- La2YAlO6 (R-3): mBJ theoretical lowest direct band-gap energy E_dir 4.258 eV
- BaZnOTe (P63mc, no. 186): r2SCAN hole effective mass (harmonic mean over directions) 0.370 m₀